Simulation summary

Task: estimate the r2SCAN result for NbO in Pm-3m.
Answer: D(E) averaged from about 0.4 eV below to about 0.4 eV above E$_{F}$ 0.356 states/eV per atom

Task: estimate the PBEsol result for CNbV in P3m1.
Answer: unit-cell parameter a 2.999 Å, lattice constant c 4.718 Å, density ρ 7.043 g/cm^3, average nearest-neighbor distance ⟨d$_{NN}$⟩ 2.076 Å and minimum distance between any two atoms 2.031 Å

Q: What does SCAN give for a neutral S vacancy (next to 4 Pb and 2 Sn) in Pb5SnS4Se2 in P-1 (24-atom cell)?
A: The calculated maximum gap around the Fermi energy is 0.278 eV and the calculated ε(lowest unoccupied) − ε(highest occupied) is 0.278 eV.

Task: estimate the PBEsol result for a phosphorus-for-selenium substitution (4-fold site) in Se$_{4}$Ti$_{3}$ in P6$_{3}$/m (1 in 16).
Answer: D(E) averaged from about 0.4 eV below to about 0.4 eV above E$_{F}$ 0.554 states/eV per atom

Q: What does r2SCAN give for GeSiTi$_{2}$ in C2/m?
A: The unit-cell parameter a is 5.746 Å, the cell parameter along the b axis is 7.532 Å and the lattice constant c is 2.870 Å.

Task: estimate the PBE result for Cs2H2SeSO8 in Pc.
Answer: mean atomic volume 19 Å³ per atom

Q: What does PBEsol give for a titanium-for-vanadium substitution in BS$_{4}$V in I-4 (1 in 5)?
A: The unit-cell parameter a is 5.037 Å, the lattice constant c is 9.203 Å, the average distance from the dopant site to its 4 nearest neighbors is 2.276 Å and the change in cell volume per atom is 0.500 %.

Q: What does PBEsol give for Cu3Au-type MnPt$_{3}$?
A: The net magnetization is 1.0 Bohr magnetons per atom.
In experiments on MnPt3 (Pm-3m), the saturation moment per atom is 1.03 μB (Cu3Au type, 77 K).

Task: estimate the r2SCAN result for AlGaP$_{2}$ in P3m1.
Answer: unit-cell parameter a 3.855 Å, lattice constant c 6.349 Å, density ρ 3.224 g/cm^3, average nearest-neighbor distance ⟨d$_{NN}$⟩ 2.364 Å and minimum distance between any two atoms 2.363 Å

Task: estimate the PET-MAD-S 1.6 (machine-learned potential) result for a neutral missing aluminum atom in B2 AlIr (32-atom cell, Al-rich).
Answer: E$_{f}$ 2.5 eV

Task: estimate the PBEsol result for a niobium-for-vanadium substitution in VZn$_{3}$ in Pm-3m (1 in 8).
Answer: unit-cell parameter a 3.782 Å, average distance from the dopant site to its 12 nearest neighbors 2.714 Å and change in cell volume per atom 1.279 %

Q: What does PBEsol give for Hf2CSi in Pmn21?
A: The unit-cell parameter a is 3.195 Å, the cell parameter along the b axis is 7.082 Å and the lattice constant c is 5.460 Å.

Task: estimate the PW91 result for rock-salt NTi in Fm-3m.
Answer: D(E) averaged from about 0.2 eV below to about 0.2 eV above E$_{F}$ 0.427 states/eV per atom and average electron speed at the Fermi level 6.981 10⁵ m/s

Q: What does PET-OMAD-S (machine-learned potential) give for the neutral Cd vacancy (V_Cd) (next to 3 S and 1 Se) in Cd3SSeTe in P3m1, #156 (24-atom supercell, referenced to the pure elements)?
A: The E$_{f}$ is 3.1 eV.

Task: estimate the WC result for fcc Ir in Fm-3m.
Answer: D(E) averaged from about 0.4 eV below to about 0.4 eV above E$_{F}$ 0.857 states/eV per atom

Task: estimate the PBEsol result for neutral antisite yttrium on the gallium sublattice in Ga$_{3}$Y in P6$_{3}$/mmc (24-atom cell).
Answer: D(E) averaged from about 0.4 eV below to about 0.4 eV above E$_{F}$ 0.358 states/eV per atom